Calculated properties

1. WSi [P213], at the lattice parameters of CrSi: PBEsol density of states within about 0.2 eV of the Fermi level 0.470 states/eV per atom